Simulation summary

vacancy on the C site near the Al$_2$O$_3$-on-4H-SiC(0001) interface, in 4H-SiC at a depth of 1.4 Å from its Si-face (0001) interface with Al$_2$O$_3$ (no. 1), 4 Si in the site's first shell by DFT-HSE06 (remark: one site in one model; the defect moves or rebonds away from this site; this method missed its lab check; includes rebonding) => configuration-coordinate difference ΔQ between the +2 and 0 charge states 12.3 amu^½ Å